Simulation summary

[DFT (r2SCAN)] rhombohedral AgPtRh2Ba6 [R3]: platinum electric field gradient (Vzz) = -8.00 ×10²¹ V/m², platinum electric field gradient (EFG) asymmetry parameter = 0.00
[DFT (r2SCAN)] orthorhombic SnInIrCa [Cmc21]: iridium electric field gradient (Vzz) = -7.29 ×10²¹ V/m², iridium electric field gradient (EFG) asymmetry parameter = 0.79
[r2SCAN+rVV10] Cs3KAu2Sb2 [Pm]: gold electric field gradient (Vzz) = -51.6 ×10²¹ V/m², gold electric field gradient (EFG) asymmetry parameter = 0.13
[DFT (r2SCAN)] orthorhombic In4PtRhBa2 [Amm2]: platinum electric field gradient (Vzz) = 24.4 ×10²¹ V/m², platinum electric field gradient (EFG) asymmetry parameter = 0.12
[DFT (r2SCAN)] tetragonal ordered Mg1.5Zn0.5Au [P4/mmm]: gold electric field gradient (Vzz) = -2.96 ×10²¹ V/m², gold electric field gradient (EFG) asymmetry parameter = 0.00, size of the Au NMR quadrupolar coupling CQ = 39.1 MHz, highest ν_NQR(Au) = 19.6 MHz
[DFT (r2SCAN)] rhombohedral Pt2PdSc4 [R-3m]: platinum electric field gradient (Vzz) = 3.17 ×10²¹ V/m², platinum electric field gradient (EFG) asymmetry parameter = 0.00
[DFT (r2SCAN)] tetragonal In4IrY5 [P4/mmm]: iridium electric field gradient (Vzz) = 6.98 ×10²¹ V/m², iridium electric field gradient (EFG) asymmetry parameter = 0.00, size of the Ir NMR quadrupolar coupling CQ = 138 MHz, highest ν_NQR(Ir) = 68.8 MHz
[DFT (r2SCAN)] orthorhombic PtSc [Pnma]: platinum electric field gradient (Vzz) = -18.1 ×10²¹ V/m², platinum electric field gradient (EFG) asymmetry parameter = 0.40
[DFT (r2SCAN)] tetragonal Al5IrHf [P4/mmm]: iridium electric field gradient (Vzz) = 9.00 ×10²¹ V/m², iridium electric field gradient (EFG) asymmetry parameter = 0.00
[DFT (r2SCAN)] rhombohedral HgRb4F6 [R-3c]: mercury electric field gradient (Vzz) = -0.047 ×10²¹ V/m², mercury electric field gradient (EFG) asymmetry parameter = 0.00, size of the Hg NMR quadrupolar coupling CQ = 0.443 MHz, highest ν_NQR(Hg) = 0.222 MHz
[DFT (r2SCAN)] monoclinic AuPd2F8 [C2/m]: gold electric field gradient (Vzz) = -24.4 ×10²¹ V/m², gold electric field gradient (EFG) asymmetry parameter = 0.04, size of the Au NMR quadrupolar coupling CQ = 323 MHz, highest ν_NQR(Au) = 162 MHz
[DFT (r2SCAN)] orthorhombic PtCoZr2 [Amm2]: platinum electric field gradient (Vzz) = 28.6 ×10²¹ V/m², platinum electric field gradient (EFG) asymmetry parameter = 0.22
[DFT (r2SCAN)] hexagonal Ga2Cd3HgY3 [P-62m]: mercury electric field gradient (Vzz) = -4.42 ×10²¹ V/m², mercury electric field gradient (EFG) asymmetry parameter = 0.00, size of the Hg NMR quadrupolar coupling CQ = 41.4 MHz, highest ν_NQR(Hg) = 20.7 MHz
[DFT (r2SCAN)] tetragonal Pt2MgY [P4/mmm]: platinum electric field gradient (Vzz) = -14.9 ×10²¹ V/m², platinum electric field gradient (EFG) asymmetry parameter = 0.15
[DFT (r2SCAN)] orthorhombic Au2Pd3Y [Cmmm]: gold electric field gradient (Vzz) = -12.4 ×10²¹ V/m², gold electric field gradient (EFG) asymmetry parameter = 0.27, size of the Au NMR quadrupolar coupling CQ = 165 MHz, highest ν_NQR(Au) = 83.3 MHz
[r2SCAN+rVV10] BaIrBi2 [Cmcm]: iridium electric field gradient (Vzz) = -2.89 ×10²¹ V/m², iridium electric field gradient (EFG) asymmetry parameter = 0.83
[DFT (r2SCAN)] tetragonal AuCuPt [I4mm]: platinum electric field gradient (Vzz) = 3.24 ×10²¹ V/m², platinum electric field gradient (EFG) asymmetry parameter = 0.00
[DFT (r2SCAN)] Sr3PdIn [C2/m]: palladium electric field gradient (Vzz) = 7.44 ×10²¹ V/m², palladium electric field gradient (EFG) asymmetry parameter = 0.14, size of the Pd NMR quadrupolar coupling CQ = 119 MHz, highest ν_NQR(Pd) = 35.5 MHz, indium electric field gradient (Vzz) = -11.4 ×10²¹ V/m², indium electric field gradient (EFG) asymmetry parameter = 0.47
[DFT (r2SCAN)] orthorhombic Zn3Pt2Ba3 [Cmcm]: platinum electric field gradient (Vzz) = 19.7 ×10²¹ V/m², platinum electric field gradient (EFG) asymmetry parameter = 0.46
[DFT (r2SCAN)] trigonal HgMg2K3F9 [P-3m1]: mercury electric field gradient (Vzz) = -6.92 ×10²¹ V/m², mercury electric field gradient (EFG) asymmetry parameter = 0.00
[DFT (r2SCAN)] orthorhombic AuCuRhSc [Pmmm]: gold electric field gradient (Vzz) = 18.6 ×10²¹ V/m², gold electric field gradient (EFG) asymmetry parameter = 0.28
[DFT (r2SCAN)] rhombohedral PtCoFe6 [R-3m]: platinum electric field gradient (Vzz) = -1.07 ×10²¹ V/m², platinum electric field gradient (EFG) asymmetry parameter = 0.00
[DFT (r2SCAN)] orthorhombic Pt2Pd4B [Fddd]: platinum electric field gradient (Vzz) = 3.53 ×10²¹ V/m², platinum electric field gradient (EFG) asymmetry parameter = 0.80
[DFT (r2SCAN)] monoclinic ZnLa5 [C2/m]: zinc electric field gradient (Vzz) = -1.09 ×10²¹ V/m², zinc electric field gradient (EFG) asymmetry parameter = 0.07, size of the Zn NMR quadrupolar coupling CQ = 3.22 MHz, highest ν_NQR(Zn) = 0.964 MHz